With DFT (r2SCAN), we obtain for Pt3Nb2Ta (Pmma) an elastic constant (C11) of 467 GPa, an elastic constant (C12) of 123 GPa, an elastic constant (C13) of 166 GPa, an elastic constant (C22) of 484 GPa, an elastic constant (C23) of 147 GPa and an elastic constant (C33) of 456 GPa.